Simulation summary

According to HISS, V_O near the a-Al$_2$O$_3$/a-SiO$_2$ interface (within a-Al$_2$O$_3$, 2.6 Å beyond interface 1, first shell of 3 Al) (remark: one site in one model; shallow levels aren't counted; a nearby site is lower; a lower state of another sort isn't counted; a lower structure may be missing) has a stable charge state q at E$_F$ = E$_V$ (amorphous Al$_2$O$_3$) of 2 e and a stable charge state with the Fermi level at the conduction band minimum of a-Al$_2$O$_3$ of -2 e.